crystal	space group	system	method	remark	result
clean (110) surface of InAs	-	C atom (in CH3; bonded to 3 H, and to In of the surface) of the adsorbed product of the step AlMe3 → AlMe2* + Me*, adsorbed at an areal density of 0.64/nm²	r2SCAN ΔSCF on r2SCAN+rVV10 geometries	not checked against measurements; the product may have lower forms	C 1s binding energy shift relative to C bonded to 3 H and Al in gas-phase trimethylaluminum -1.75 eV; initial-state contribution to the C 1s core-level shift relative to C bonded to 3 H and Al in gas-phase AlMe3 0.66 eV; screening (final-state) component of the C 1s XPS shift relative to C bonded to 3 H and Al in free Al(CH3)3 molecules -2.41 eV
amorphous SiO2 slab bearing 4.1 OH per square nanometer of surface	-	band of the antisymmetric C-H stretch of CH3 bonded to O (the lower in wavenumber of 2 such; one mode per cell) at the reacting site after the step O-H* + O-Hf(OMe)3* → (O)2Hf(OMe)2* + MeOH (earlier: Hf(OMe)4 monomer binds at O-H and loses OMe as MeOH), supercell cross-section 1.5 nm²	GGA-PBEsol	not checked against measurements; one small patch, and a learned potential made the glass; the product may have lower forms; rough, from few k-points	in-plane IR intensity per cell (x + y) 13 km/mol
In-Zn-O in the amorphous phase (In:Zn at. ratio 2:1)	-	O atom (neighbours In at 2.04 Å (which has 6 O), In at 2.08 Å (5 O), In at 2.23 Å (3 O); 2.43 Å from the defect) at an O vacancy with one H 2.8 Å away (charge -1; as H on metal; the missing O was bonded to 3 In; the metals nearest to the vacant site are In at 1.4 Å, Zn at 2.0 Å, Zn at 2.4 Å, In at 2.5 Å and Zn at 3.2 Å)	r2SCAN ΔSCF	not checked against measurements; a learned potential made the glass; the structure isn't a minimum in HSE06; it may ionize in a larger cell; metals trap two of the electrons, and in HSE06 such forms are almost never as stable as charge +1; without the cell's charged background, about 0.2 eV higher per unit of positive charge	O 1s chemical shift in binding energy, referenced to the average of all O sites in the defect-free film -0.19 eV
monoclinic ZrO2	P21/c	Si on Zr's site next to Ti on Zr's site, charge +1, spin 1/2, about C1 symmetry, nucleus: Zr with 7 O at 2.04 to 2.27 Å, 2.24 Å from the atom with the most spin	PBEsol on HSE06 geometries	a lower, rearranged state exists	quadrupolar coupling constant of ⁹¹Zr 18.8 MHz; Voronoi atomic spin population ρ -0.003 electrons
reaction CH4* → CH3* + H* on Si-terminated tetragonal MoSi2(112) precovered with 6.5 CH3 per nm²	-	cell cross-section 1.24 nm^2	harmonic transition-state theory on r2SCAN+rVV10//rev-vdW-DF2	the same calculation in rev-vdW-DF2 missed its lab check on clean surfaces' barriers; the surface itself rearranges; the layer has a lower arrangement that the search missed; may include a further rebuilding of the surface	decadic logarithm of the forward rate coefficient in s⁻¹ at 200 °C -10.6; decadic logarithm of the forward rate coefficient in s⁻¹ at 300 °C -6.9; decadic logarithm of the forward rate coefficient in s⁻¹ at 400 °C -4.3
magnesium cadmium telluride Mg3CdTe4	P-43m, #215	substitutional niobium on the magnesium site, alloy with an ordered atomic arrangement	r2SCAN+rVV10 with HSE06 band edges	such peaks were too low in GaN	emission peak energy for radiative hole capture in charge state 0 1.65 eV
wurtzite ZnO with Ca on 50% of the cation sites	-	stress-free, one quasi-random Zn24Ca24O48 cell, single domain	GGA-PBEsol	the same calculation in r2SCAN+rVV10 missed its lab check; uncertain, as one strain is very soft	piezoelectric strain constant d33 91.6 pm/V; piezoelectric strain constant d31 -32.7 pm/V; piezoelectric strain constant d15 -5.0 pm/V
AlH(CH3)2(ad) → Al(CH3)2(ad) + H(ad) on Al/Ir-terminated IrAl(110) precovered with 9.8 × 10¹⁴ F atoms/cm²	-	cell cross-section 1.02 nm^2	RPBE//rev-vdW-DF2	this method puts whole depositions too far uphill; the surface itself rearranges; the layer rearranges into a higher form than its reference, and a lower one may exist; an adsorbed state may be short-lived; it may split as it lands; the layer has a lower arrangement that the search missed; the search may have missed a lower arrangement of the layer; may include a further rebuilding of the surface	energy of reaction with all species adsorbed separately -0.39 eV
ruthenium (Ru)	P6_3/mmc, #194	cleavage fracture on a (0001) plane decorated with Pd_Ru substitutional defects, Pd coverage 3.95 atoms nm⁻² or 1 per 4 primitive 1×1 cells, no net cell charge, cleavage through a 2.13 Å interlayer gap	RPBE on rescaled r2SCAN geometries	the same calculation in r2SCAN missed its lab check	segregation energy per Pd atom from the bulk to the relaxed fracture surface (negative for an embrittler) -0.93 eV; relative change in relaxed work of separation with respect to the pure crystal -11.8 %
Si dangling bond with three Si back-bonds near the SiO2/Si0.75Ge0.25(001) interface, the Si0.75Ge0.25 strained to Si	-	0.8 Å into the Si0.75Ge0.25 from interface 2, total charge +1, reaction: Si-F → bare Si + F in a nearby bond	r²SCAN	one path at one site in one model; not checked against measurements	E_‡ relative to the neutral passivated site and a separate hole at the Si0.75Ge0.25 VBM 2.60 eV
the aqueous cleavage of the Hf-O bond of Hf(OH)3-OHf(OH)3 (a cluster model of HfO2) by F⁻	-	2 further explicit waters, etchant at 1 mol/L, a path on which the metal first binds the new group	LC-ωPBE-D3(BJ)/SMD//B3LYP-D4	this method missed its lab check; includes the metal's uptake of water; the metal may hold too few waters; forms with a further bridge, which can be much lower, were left out	relative free energy of the product complex (PC) at 25 °C, with the sum of the isolated reactants set to zero -59.3 kJ mol⁻¹
amorphous Ga-Zn oxide (Ga:Zn = 1:2)	-	O atom (of a hydroxyl; neighbours Zn at 1.93 Å (which has 4 O), Zn at 2.01 Å (4 O); H at 0.970 Å; 0.97 Å from the defect) at interstitial H (charge +1; as a hydroxyl; nearest metals Zn at 2.5 Å, Zn at 2.7 Å, Zn at 2.8 Å, Ga at 2.8 Å and Ga at 3.1 Å), 1 eV broadening, energy scale calibrated to ZnO's measured peak	r2SCAN with a full core hole	not checked against measurements; a learned potential made the glass; includes a lasting rearrangement of the glass	O K-edge XANES peak height (absolute cross section, peak 1 of 2) 1.27 Mb; peak absorption cross section at the oxygen K edge (2nd peak out of 2) 0.42 Mb